First-principles data

- BaSrLa2F10 in C2: HSE06 hybrid DFT (remark: doubtful: the cell and its end members may not have kept one structure) mixing energy relative to BaLaF5 and SrLaF5 in the C2/c structure 2.550 meV per atom